Simulation summary

| Crystal | Case | Functional | Remark | Gettering energy of this site's O into the electrode on an inner N site, the N moving towards the interface or into it (negative if exothermic) [eV] |
|---|---|---|---|---|
| O vacancy in an a-Al2O3 stack contacted on both sides by TiN(001) electrodes | 2.2 Å from the outermost atomic plane of the electrode at interface 1, coordinated by 3 Al and 1 Ti, 8.6×10¹³ cm⁻² | LAK | one site in one model; includes a wider rearrangement of the stack; not checked against measurements | 6.28 |